Calculated properties

ordered KAlSe1.5Te0.5 in C2, #5 by PBEsol => K0 25 GPa
CuGa3Sb2Te2 in P-4m2, #115 by PET-MAD-S 1.6 (machine-learned potential) => ΔEf -0.3 eV atom⁻¹